{"compound": "SrCuPt", "space_group": "Imma", "method": "SevenNet-0 (machine-learned potential)", "lowest optical phonon frequency at Γ (imaginary shown as negative) [cm^-1]": 81.69}
{"compound": "GeSi₃", "space_group": "P3m1", "system": "+2% biaxial strain in the (10-10) plane", "method": "Tersoff (force field)", "lowest optical phonon frequency at Γ (imaginary shown as negative) [cm^-1]": 145.3}
{"compound": "Ni₄RhRuMg₂C₂", "space_group": "I4/mmm", "method": "PET-OMat-S (machine-learned potential)", "lowest optical phonon frequency at Γ (imaginary shown as negative) [cm^-1]": 87.69}
{"compound": "PbSi₇", "space_group": "Amm2", "method": "r2SCAN meta-GGA", "lowest optical phonon frequency at Γ (imaginary shown as negative) [cm^-1]": 47.25}